DFT results

compound; symmetry; case; theory; remark; result
K4Cs4Te3Se; I4mm; -; PET-OMat-S (machine-learned potential); -; bulk modulus B0 12 GPa
ZnNi2Mn; I4/mmm; -; HSE; -; maximum local spin moment 3.960 μB
B20 NiSi; P213; In substituting for Ni, 1 in 16; mBEEF; doubtful: it includes the strain energy of another functional's geometry; energy of substitution 5.2 eV
Ti5Te8; C2/m; neutral Ti interstitial, 26-atom cell, Te-rich; PET-MAD-S 1.6 (machine-learned potential); -; defect formation energy 1.7 eV
Rh7Y; Fm-3m; point defect Cu_Rh (next to 12 Rh), 1/28 substitution; r²SCAN; -; energy of substitution 0.7 eV
Ni7Mo6; R-3m; (10-11) surface, 4.0 Å thick; HSE; -; density of electronic states g(E) within roughly 0.2 eV on either side of the Fermi level 0.634 states/eV per atom
Mn2Fe4PdNi5; P2/m; Co substituting for Mn, 1 in 4; HSE; -; "density of electronic states g(E) within roughly 0.4 eV on either side of the Fermi level 0.359 states/eV per atom; spin polarisation of the electronic states near the Fermi level -38.55 %; total magnetization of the cell 44.93 μB; maximum local spin moment 3.864 μB"
Be2SrPAs; I4mm; -; GGA-PBEsol; doubtful; "average ε∞ 13.19; n_avg (long-wavelength limit, mean over directions) 3.632"
CuAg7; I4/mmm; -; WC; -; density of electronic states g(E) within roughly 0.4 eV on either side of the Fermi level 0.277 states/eV per atom
VKS2O8; C2/m; neutral point defect Cu_i, 36-atom supercell; PBEsol+DMFT; -; "highest long-lived on-site d-electron moment in the paramagnetic (PM) phase 2.946 μB; maximum equal-time d-shell moment 3.036 μB"
MnPdNi4; P-1; -; SevenNet-l3i5 (machine-learned potential); -; volume per atom 12 A^3/atom
Al2ZnSc2; P4/mbm; (100) surface, 6.5 Å thick; LDA; -; density of electronic states g(E) within roughly 0.2 eV on either side of the Fermi level 1.000 states/eV per atom
Bi2AsTe; R-3m; (10-10) surface, 7.8 Å film; LDA; doubtful: it includes the strain energy of another functional's geometry; surface energy per unit area 0.5 J/m2
Al2InNAs2; P3m1; (11-20) surface, 7.7 Å thick; N12-SX; -; theoretical band-gap energy 1.7 eV
LN-type zinc tin trioxide; -; B substituting for Zn, 1 in 8; SevenNet-0 (machine-learned potential); -; energy of substitution -0.7 eV
ZnHg3Te4; R3m; (11-20) surface, 9.1 Å thick; r²SCAN; -; electron affinity 4.1 eV
NiPt2Co; Pmm2; -; r²SCAN+rVV10; doubtful: it includes the strain energy of another functional's geometry; formation enthalpy -0.1 eV/atom
Cu2YLa; Fm-3m; (110) surface, 5.0 Å thick; GGA-PBEsol; -; surface energy per unit area 1.0 J/m2
Cu8Au2Si; -; (100) film, approximately 13 Å thick, indexed in the unit cell of the ordered structure; GAM; -; density of electronic states g(E) within roughly 0.2 eV on either side of the Fermi level 0.284 states/eV per atom
OsFrF6; R-3; neutral point defect Li_i, 24-atom cell, chemical potentials of the pure elements; HSE; doubtful: it includes the strain energy of another functional's geometry; defect formation energy -2.2 eV
InLa2Ge; Amm2; neutral point defect In_La (next to 3 Ge and 4 In), 28-atom supercell; r²SCAN+SOC; -; density of electronic states g(E) within roughly 0.4 eV on either side of the Fermi level 0.730 states/eV per atom
DyCu2Si2; I4/mmm; (100) surface, 5.9 Å film; GGA-PBEsol; -; "mean nearest-neighbour distance 2.457 angstrom; vertical distance between the film's topmost and bottommost nuclei 4.204 angstrom; shortest interatomic contact 2.308 angstrom"
HgRb2O2; I4/mmm; (110) surface, 8.7 Å thick; LDA; doubtful: it includes the strain energy of another functional's geometry; surface energy per unit area 0.3 J/m2
Ta2NiO6; P42/mnm; -; MS0; -; "theoretical largest gap near EF 2.518 eV; theoretical E_gap (HOMO-LUMO) 2.518 eV"